| Crystal | Symmetry | Functional | Result | lab value |
|---|---|---|---|---|
| wolframite-type scandium niobate | P2/c, No. 13 | r2SCAN+rVV10 | density ρ 4.84 g/cm³; energy relative to competing phases -54 meV atom⁻¹; cohesion energy 7.12 eV per atom | - |
| CsNdZnTe3 | Cmcm, No. 63 | r2SCAN+rVV10 | density ρ 5.42 g/cm³; energy relative to competing phases -7 meV atom⁻¹ | density = 5.45 g/cm³ (orthorhombic, 153 K, calculated from X-ray cell) |
| CaY2S4 | Pnma | r2SCAN+rVV10 | density ρ 3.50 g/cm³; energy relative to competing phases -1 meV atom⁻¹; cohesion energy 5.75 eV per atom | density = 3.48 g/cm³ (Yb3S4 type, low-temperature modification, X-ray) |
| SnIBr | Pnma | r2SCAN+rVV10 | density ρ 5.27 g/cm³; energy relative to competing phases -12 meV atom⁻¹; cohesion energy 2.82 eV per atom | - |
| Mg7NiIn8F40 | P-1 | r²SCAN | density ρ 4.32 g/cm³; energy relative to competing phases 23 meV atom⁻¹; cohesion energy 4.41 eV per atom | - |
| ordered GeTe0.5Se0.5 | Pm, No. 6 | r2SCAN+rVV10 | density ρ 5.73 g/cm³; energy relative to competing phases 58 meV atom⁻¹; cohesion energy 3.43 eV per atom | - |
| chalcopyrite BeSnP2 | - | r2SCAN+rVV10 | density ρ 4.00 g/cm³; energy relative to competing phases 0 meV atom⁻¹; cohesion energy 3.91 eV per atom | - |
| Re2C | Pbcn, No. 60 | r²SCAN | density ρ 17.95 g/cm³; energy relative to competing phases 394 meV atom⁻¹; cohesion energy 7.26 eV per atom; Fermi-level density of states 0.50 per eV per atom | - |
| LaCuSb2 | P4/nmm, No. 129 | r²SCAN | density ρ 7.37 g/cm³; energy relative to competing phases -12 meV atom⁻¹; cohesion energy 4.06 eV per atom; Fermi-level density of states 0.37 per eV per atom | - |
| yttrium fluoroselenide | P6_3/mmc, No. 194 | r²SCAN | density ρ 4.83 g/cm³; energy relative to competing phases 39 meV atom⁻¹; cohesion energy 5.68 eV per atom | - |
| orthorhombic MgGeN2 | Pna21 | r2SCAN+rVV10 | density ρ 4.44 g/cm³; energy relative to competing phases -258 meV atom⁻¹; cohesion energy 4.66 eV per atom | density = 4.41 g/cm³ (X-ray density, X-ray powder diffraction) |
| ZrTaSb | I4/mmm | PBEsol | density ρ 10.62 g/cm³; energy relative to competing phases 30 meV atom⁻¹; Fermi-level density of states 0.48 per eV per atom | - |